Computed values

formula & space group & case & theory & substitution energy [eV] \\
\hline
SiTe & R$\bar{3}$m & Al-for-Si substitution ($\mathrm{Al_{Si}}$), 1 in 14 & r2SCAN+rVV10 & -0.8 \\